First-principles data

[HSE06] Ba4WN4Cl2 in P21/m: calculated energy band gap = 3.31 eV
[HSE06] VO₂ in Imm2: calculated energy band gap = 1.68 eV; vs measured: VO2 (phase not stated): band gap = 0.67 eV (semiconducting state, below transition)
[HSE06] Ca₂SiO₄ in P2₁/m: calculated energy band gap = 5.99 eV
[HSE06] Ba₅IrSb₂ in Pnma: calculated energy band gap = 0.00 eV
[HSE06] LiAgSrCl₄ in Imma: calculated energy band gap = 4.69 eV
[GW (G0W0@r2SCAN)] ringwoodite (Mg₂SiO₄): calculated energy band gap = 8.64 eV; vs measured: Mg2SiO4 (forsterite, Pnma): band gap = 7.8 eV
[r2SCAN] Ti₃Ta₃Sn₂ in Pmm2: calculated energy band gap = 0.00 eV
[HSE06] Cs₂Pb₂Cl₅F in Amm2: calculated energy band gap = 3.20 eV